Calculated properties

When Fe5 Si1 (P3̄m1) (-0.5% biaxial strain in the (0001) plane) is calculated with PBEsol+DMFT, the largest long-lived d-shell local moment in the paramagnetic state is 2.199 Bohr magnetons and the maximum instantaneous local moment of a d shell is 2.524 Bohr magnetons.
We ran PBEsol+DMFT on Au4 Cu3 Ru1 (Pmmm) and found that its largest long-lived d-shell local moment in the paramagnetic state is 0.393 Bohr magnetons, its maximum instantaneous local moment of a d shell is 1.583 Bohr magnetons and its m*/m_band is 1.259.
When Al5 Co1 Ni4 (P3m1) (at 4 GPa) is calculated with PBEsol+DMFT, the largest long-lived d-shell local moment in the paramagnetic state is 0.506 Bohr magnetons, the maximum instantaneous local moment of a d shell is 1.491 Bohr magnetons and the m*/m_band is 1.548.
When Cu2 Ni5 Ru1 (P6̄m2) (at 2.5 GPa) is calculated with PBEsol+DMFT, the largest long-lived d-shell local moment in the paramagnetic state is 0.352 Bohr magnetons, the maximum instantaneous local moment of a d shell is 1.543 Bohr magnetons and the m*/m_band is 2.240.
When La1 Nb1 P2 (R3̄m) is calculated with PBEsol+DMFT, the largest long-lived d-shell local moment in the paramagnetic state is 0.112 Bohr magnetons, the maximum instantaneous local moment of a d shell is 1.745 Bohr magnetons and the m*/m_band is 1.104.
We ran PBEsol+DMFT on Co3 Hf2 Ni4 (C2/m) (-2.4% biaxial strain in the (010) plane, other dimensions held) and found that its largest long-lived d-shell local moment in the paramagnetic state is 0.441 Bohr magnetons, its maximum instantaneous local moment of a d shell is 1.484 Bohr magnetons and its m*/m_band is 1.652.
When Ag4 Co3 Ir1 Te8 (R3̄m) (-1% biaxial strain in the (0001) plane) is calculated with PBEsol+DMFT, the largest long-lived d-shell local moment in the paramagnetic state is 0.159 Bohr magnetons, the maximum instantaneous local moment of a d shell is 1.312 Bohr magnetons and the m*/m_band is 1.166.
When alpha-MnMoO4-type CrVO4 (C2/m) is calculated with PBEsol+DMFT, the largest long-lived d-shell local moment in the paramagnetic state is 2.872 Bohr magnetons and the maximum instantaneous local moment of a d shell is 3.033 Bohr magnetons.
We ran PBEsol+DMFT on CuAu-I-type PtMn (+2.25% uniaxial strain along [100]) and found that its largest long-lived d-shell local moment in the paramagnetic state is 3.805 Bohr magnetons and its maximum instantaneous local moment of a d shell is 3.928 Bohr magnetons.
We ran PBEsol+DMFT on Cr1 Cu2 Na2 Te4 (C2/m) and found that its largest long-lived d-shell local moment in the paramagnetic state is 3.491 Bohr magnetons and its maximum instantaneous local moment of a d shell is 3.688 Bohr magnetons.
We ran PBEsol+DMFT on In2 Ni3 Te2 (C2/m) (+1.5% biaxial strain in the (100) plane) and found that its largest long-lived d-shell local moment in the paramagnetic state is 0.067 Bohr magnetons, its maximum instantaneous local moment of a d shell is 0.967 Bohr magnetons and its m*/m_band is 1.235.
When Co4 Pd4 Pt1 (I4/mmm) (on the lattice of Co4PtNi4) is calculated with PBEsol+DMFT, the largest long-lived d-shell local moment in the paramagnetic state is 0.966 Bohr magnetons, the maximum instantaneous local moment of a d shell is 1.650 Bohr magnetons and the m*/m_band is 2.209.